Compound  Symmetry  Case  Theory  Remark  Enthalpy relative to the wurtzite structure [meV/atom]
AlN  F-43m  at 3 GPa  PW91  -  21.96
rock salt CdS  -  at a pressure of 3 GPa  PET-MAD-S 1.6 (machine-learned potential)  -  -14.29
AlSb  P6_3/mmc  at a pressure of 0.5 GPa  BLYP+SOC  doubtful: it includes the strain energy of another functional's geometry  375.0
B8 MgTe  -  at a pressure of 3 GPa  MACE-MPA-0 (machine-learned potential)  -  -83.97